Simulation summary

dried a-SiO2 with strained, exposed Si sites and 1.4 free OH/nm², SiH3Cl adsorbed, cell footprint 1.45 nm², gas pressure set to 10 Pa / transition-state theory on r2SCAN+rVV10 (remark: not checked against measurements; one patch of a glass that a learned potential made; the slab has a lower form) / log10 θ_mol,eq (fractional, non-reactive) at 250 °C -7.7